{"compound": "GaN", "system": "O–vacancy defect pair (O_{N}–V_{N}), total magnetic moment 0 μB for q = +2 and 1 μB for q = +1, metastable configuration at q = +2", "method": "HSE06", "remark": "the pair isn't bound at some charges", "ε(+/2+) − Ev [eV]": 2.45, "Ec − ε(+/2+) [eV]": 0.76}
{"compound": "initially bare anatase TiO2(001), after adsorbing 7.0 HBr per nm²", "system": "1.28 nm² cell", "method": "r2SCAN+rVV10", "remark": "a rebuilt layer, which a real surface needn't reach; from a provisional projection; the starting surface has a lower form", "Br-H ICOHP (avg.), added Br attached to 1 H [eV]": -6.54, "mean Br-H bond order (ICOBI) for added Br bonded to 1 H": 0.86}
{"compound": "hydroxylated α-Al2O3(0001) slab bearing 15.3 bridging OH per square nanometer of surface", "system": "band of the O-H stretch of weakly hydrogen-bonded OH bonded to two Al (the higher in wavenumber of 2 such; one mode per cell) at the reacting site before the step O-SiMe3* + ZnEt2 → O-ZnEt* + SiMe3Et (earlier: SiMe3(NMe2) binds at O-H and loses NMe2 as HNMe2), simulation cell of 1.4 nm²", "method": "PBEsol", "mean length of the bonds involved in the stretch [Å]": 0.967}
{"compound": "zircon-type HfSiO4", "system": "Mg on the Si site", "method": "DD-RSH-CAM", "ε(+/2+) − Ev [eV]": 1.81, "Ec − ε(+/2+) [eV]": 7.08, "ε(−/+) − Ev [eV]": 2.75, "Ec − ε(−/+) [eV]": 6.15, "ε(2−/−) − Ev [eV]": 2.83, "Ec − ε(2−/−) [eV]": 6.07}